With HSE12s, we obtain for the (001) facet of orthorhombic TiPdP (space group No. 62) (film thickness 14.6 Å) a mean density of states in a window of roughly ±0.2 eV centred on EF of 0.526 states/eV per atom.
Calculations on the (001) facet of orthorhombic LaAgZn2 (space group No. 62) (film thickness 5.1 Å) with DFT-HSE06 yield a mean density of states in a window of roughly ±0.2 eV centred on EF of 0.723 states/eV per atom.
With DFT (LDA), we obtain for the (11-20) facet of hexagonal ordered YTe0.5S0.5 (space group No. 194) (film thickness 8.0 Å) a mean density of states in a window of roughly ±0.2 eV centred on EF of 0.773 states/eV per atom.
Calculations on the (001) facet of monoclinic Pd3AgZn (space group No. 12) (film thickness 21.1 Å) with N12 yield a mean density of states in a window of roughly ±0.2 eV centred on EF of 0.386 states/eV per atom.
Calculations on epsilon-Ti2N with BLYP yield a mean density of states in a window of roughly ±0.2 eV centred on EF of 0.497 states/eV per atom.
With DFT-r2SCAN, we obtain for tetragonal BaCuSe2 (space group No. 129) a mean density of states in a window of roughly ±0.2 eV centred on EF of 0.352 states/eV per atom.
Calculations on the (110) facet of tetragonal Ru3RhAl4 (space group No. 123) (film thickness 4.2 Å) with DFT-PBEsol yield a mean density of states in a window of roughly ±0.2 eV centred on EF of 1.354 states/eV per atom.
With DFT-HSE06, we obtain for the (110) facet of tetragonal HfTiTaPd (space group No. 99) (film thickness 9.1 Å) a mean density of states in a window of roughly ±0.2 eV centred on EF of 0.731 states/eV per atom.
Calculations on the (10-10) facet of hexagonal Hf6PtSe2 (space group No. 189) (film thickness 12.8 Å) with DFT-r2SCAN yield a mean density of states in a window of roughly ±0.2 eV centred on EF of 0.708 states/eV per atom.
Calculations on the (100) facet of Cu2Sb-type MnAlGe (space group No. 129) (film thickness 5.8 Å) with DFT-PBEsol yield a mean density of states in a window of roughly ±0.2 eV centred on EF of 0.797 states/eV per atom, a spin polarization around the Fermi energy of -22.41 % and a largest local spin magnetic moment μ_spin of 2.416 μ_B.
With optPBE-vdW, we obtain for SrAgBi (space group R-3m) a mean density of states in a window of roughly ±0.2 eV centred on EF of 0.197 states/eV per atom.
Calculations on the (010) surface of TaNb2Mo3 (space group Cmmm) (9.2 Å film) with DFT-HSE06 yield a mean density of states in a window of roughly ±0.2 eV centred on EF of 0.582 states/eV per atom.